[transition-state theory on r²SCAN+rVV10 (no better than guessing on published processes)] bare W(110) versus amorphous Si3N4 with 4.3 NH2 and 4.3 NH per nm², initial uptake of bis(cyclopentadienyl)dimethylhafnium after the inhibitor aniline (100 Pa; a full layer wherever it stays), precursor at 10 Pa (remark: this method missed its lab check on sticking probabilities; first steps on ideal surfaces, not a film's selectivity; one patch of a glass that a learned potential made; the slab has a lower form; this approach missed its lab check on selectivity; uptake on W(110) is rough): log10 of the uptake rate on W(110) over that on Si3N4 (150 °C) = 3.1, log10 of the uptake rate on W(110) over that on Si3N4 (250 °C) = 2.4, log10 of the uptake rate on W(110) over that on Si3N4 (350 °C) = 1.8